First-principles data

rhombohedral CoPdNi2(11-20) [R3m, no. 160] (film thickness 3.8 Å) was studied in DFT (r2SCAN), where its magnetization M equals 1.02 μB per atom.

The (11-20) surface of Sr2CoCuP2 [P-6m2] (7.8 Å film) was studied in DFT (PBEsol), where its magnetization M equals 0.00 μB per atom.

trigonal CsVMo2O8(10-10) [P-3m1, no. 164] (film thickness 14.7 Å) was studied in HISS, where its magnetization M equals 0.17 μB per atom.

Within HSE12s, tetragonal CoPd3(110) [P4/mmm, no. 123] (film thickness 3.8 Å) is found to have a magnetization M of 0.87 μB per atom.

Within DFT (LDA), monoclinic ScIr2Co [C2/m, no. 12] is found to have a magnetization M of 0.15 μB per atom.

Within optB88-vdW, orthorhombic Ti2WCo3Ge3 [Amm2, no. 38] is found to have a magnetization M of 0.10 μB per atom.

tetragonal Mn3Co4Ga(100) [I4/mmm, no. 139] (film thickness 4.0 Å) was studied in DFT (PBEsol), where its magnetization M equals 1.86 μB per atom.

Within hybrid DFT (HSE06), monoclinic Tl2ReCl2Br4(110) [C2/m, no. 12] (film thickness 5.7 Å) (remark: not the ground state) is found to have a magnetization M of 0.33 μB per atom.

hexagonal CrCo3(0001) [P63/mmc, no. 194] (film thickness 7.8 Å) was studied in DFT (PBEsol) (remark: doubtful), where its magnetization M equals 0.33 μB per atom.

NbRhSb [F-43m] was studied in hybrid DFT (HSE06), where its magnetization M equals 0.33 μB per atom.

Within optPBE-vdW, monoclinic Y2V2O7 [C2/m, no. 12] is found to have a magnetization M of 0.18 μB per atom.

The (11-20) surface of Ti4CrAlN2 [P-6m2] (7.3 Å film) was studied in DFT (PBEsol), where its magnetization M equals 0.00 μB per atom.

Within B3PW91, trigonal MnPt2O6 [P-31m, no. 162] is found to have a magnetization M of 0.33 μB per atom.

orthorhombic MnSbSe2Br [Pnma, no. 62] was studied in DFT (PBEsol) (remark: not the ground state), where its magnetization M equals 1.00 μB per atom.

Within hybrid DFT (HSE06), tetragonal Fe5Pt3PdNi(110) [P4mm, no. 99] (film thickness 5.6 Å) is found to have a magnetization M of 1.90 μB per atom.

orthorhombic ErZn2 [Imma, no. 74] was studied in DFT (PBEsol), where its magnetization M equals 0.86 μB per atom.